First-principles data

Calculations on KLiNb2S6 [R3, no. 146] with r²SCAN yield an average electron effective mass of 1.24 m₀.

With HSE06+D3(BJ), we obtain for urea phase IV (CH4N2O) (at 0.5 GPa) an average volume per atom of 8 Å3/atom.